| Formula | Symmetry | Case | Method | Computed band gap Eg [eV] |
|---|---|---|---|---|
| C3H8ClNO4 | P21/c | at 3 GPa | HSE06+D3 | 8.41 |
| GeH3BCl5PSn | P21/m | at 1 GPa | PBEsol+D3 | 1.86 |
| SnMg2Si2O8 | C2/m | on the lattice of Mg2SnGe2O8 | HSE06 hybrid DFT | 4.86 |
| Ni4Y2MgSi3 | P-4m2 | +1.5% biaxial strain in the (110) plane | HSE06 hybrid DFT | 0.00 |